| compound | space group | method | result |
|---|---|---|---|
| olivine-type GaYCaO4 | - | r2SCAN shifted to the HSE06 gap | index of refraction along a at a wavelength of 589 nm 1.82; RI at 589 nm (along b) 1.83; c-axis refractive index at 589 nm 1.83 |
| ZnCa12Sr3 | P4/mmm | r2SCAN | optical absorption per unit volume of a small spherical particle in water between 400 and 700 nm 71 μm²/μm³; optical absorption per unit volume of a small spherical particle in water between 700 and 1350 nm 6.2 μm²/μm³ |
| ThZnN2 | R-3m | HSE06 | calculated minimum direct energy gap 3.14 eV; calculated band-gap energy (incl. SOC) 2.85 eV; calculated SOC-corrected minimum direct gap 2.89 eV |
| Ca3Ag4Au4 | Immm | r2SCAN | colour parameter L* 86; CIELAB red-green coordinate a* 0.00; b* value 6; CIELAB chroma 6 |
| Cs2MgVCl6 | P-3m1 | r2SCAN+U+rVV10 | cell volume per atom 27.2 A^3/atom |
| La4PTeS2 | P2/m | r2SCAN+rVV10 | average QTAIM charge of La 1.58 e; average QTAIM charge of P -1.87 e; average QTAIM charge of Te -1.36 e; average QTAIM charge of S -1.55 e |
| YAcF6 | P42/m | r2SCAN | electron effective mass for density of states calculations 0.61 m₀; effective DOS N_c (T = 300 K) 1.2e+19 cm^-3; energy distance from the lowest conduction band to the next 0.86 eV; hole effective mass m_p* 7.3 m₀; hole density-of-states effective mass 15 m₀; effective density of states for holes at room temperature 1.4e+21 cm^-3 |
| Ti4C2P | Cmcm | r2SCAN | worst-axis ρ_0λ 33.2 ×10⁻¹⁶ Ω m² |
| FeTaGe | Pnma | r2SCAN with spin–orbit coupling | magnetocrystalline anisotropy coefficient 4.06 MJ/m³; magnetic anisotropy energy (MAE) 1.1 meV per magnetic atom |
| RhCa2Ba | Cmcm | r2SCAN | average QTAIM charge of Ba 0.77 e; average QTAIM charge of Ca 0.89 e; average QTAIM charge of Rh -2.56 e |
| SrHg2O2Cl2 | P21/c | r2SCAN with spin–orbit coupling | spin splitting of the valence band 0.00 meV; α (VB spin splitting) 0.00 eV Å; CB spin splitting 0.00 meV; conduction-band spin-splitting coefficient α 0.00 eV Å |
| L12 Pd3Sc | Pm-3m | r2SCAN | optical absorption per unit volume of a small spherical particle in water between 400 and 700 nm 8.1 μm²/μm³; optical absorption per unit volume of a small spherical particle in water between 700 and 1350 nm 5.7 μm²/μm³ |
| Cr4Co3LaO12 | Im-3 | r2SCAN+U | asymmetry parameter of the electric field gradient at Cr 0.00; magnitude of the Cr quadrupole coupling constant 0.998 MHz; highest Cr NQR frequency 0.499 MHz; EFG tensor eigenvalue V_zz for O -6.37 ×10²¹ V/m²; asymmetry parameter of the electric field gradient at O 0.53; magnitude of the O quadrupole coupling constant 3.94 MHz |
| MnCsF4 | P4/n | r2SCAN+U | K/G 2.08; longitudinal wave speed c_L 3.95 km s⁻¹; shear-wave speed c_s 2.14 km s⁻¹; mean sound speed 2.39 km s⁻¹; Debye temperature T_D 277 K; κ_ph,min 0.70 W/(m K) |
| GaNb2 | I4/mcm | r2SCAN | niobium 4d density of states at the Fermi energy per eV per niobium atom 0.70; gallium 4s density of states at the Fermi energy per eV per gallium atom 0.007; gallium 4p density of states at the Fermi energy per eV per gallium atom 0.096 |
| Ir2CoCr | Pmmn | r2SCAN | modulus of rigidity 130 GPa; modulus of elasticity 330 GPa; lateral contraction ratio ν 0.27; ρ_calc 15.8 g cm⁻³; bulk modulus 235 GPa; Ranganathan–Ostoja-Starzewski anisotropy index 0.35 |